Calculated properties

Calculations on Mn2FeRh3Sb2 (111) (space group P-4m2) with r²SCAN yield an E_surf of 1.4 J/m2.

With GGA-PBEsol, we obtain for CrB-type TaB (041) an E_surf of 3.9 J/m2.